Computed values

Si(100)-(2×1) with 0.5 ML OH and 0.5 ML H (one of each on every dimer, OH all on one side of the row), band of the bend of OH bonded to Si (2 modes per cell) at the reacting site before the step O-H* + MoO2Cl2 → O-MoO2Cl* + HCl, slab model with a cell area of 1.2 nm²; GGA-PBEsol (remark: not checked against measurements); infrared intensity (per cell, field normal to the surface) 66 km/mol
(101) surface of α-cristobalite SiO$_{2}$ with 4.9 Q³ silanols/nm², band of the antisymmetric deformation of CH3 bonded to N (mixed with the antisymmetric deformation of CH3 bonded to C; 4 modes per cell) at the reacting site after the step O-H* + Mo(NtBu)2(NMe2)2 → O-Mo(NtBu)2(NMe2)* + HNMe2, slab model with a cell area of 1.6 nm²; GGA-PBEsol (remark: not checked against measurements; the product may have lower forms; rough, from few k-points); infrared intensity (per cell, summed over both in-plane directions) 36 km/mol